First-principles data

We ran ωB97X-D3(BJ) on the product complex of the gas-phase ligand exchange CoCl2 + Al(CH3)3 → Co(CH3)Cl + Al(CH3)2Cl (quartet) and found that its Al-Cl distance (bond that the reaction forms) is 2.30 Å and its Al-Cl Mayer bond order (bond that the reaction forms) is 0.60.
When an unsupported (001) nanosheet comprising 2 cationic layers of orthorhombic Pbcn-ZrO2 (indices defined for lattice constants 5.0, 5.6, 5.2 Å, nothing adsorbed) is calculated with one-shot HSE06 on r2SCAN+rVV10 orbitals and geometries (remark: not checked against measurements), the energy of the crystal that it was cut from relative to the bulk monoclinic (P21/c) phase is 108.6 meV per cation.